First-principles data

* amorphous phase of InGaZnO4 (270 K/ps quench), O atom (bonded to 2 In, 1 Ga and 1 Zn; 2.39 Å from the defect) at an O vacancy holding one H (charge +1; as H on metal; the missing O was bonded to 1 In and 2 Ga; nearest metals Ga at 1.8 Å, Ga at 2.0 Å, In at 2.5 Å, In at 3.2 Å and Zn at 3.2 Å): LAK on r²SCAN geometries (remark: such values missed their lab check; a learned potential made the glass; includes a lasting rearrangement of the glass) C_Q (e²qQ/h) of ¹⁷O 3.01 MHz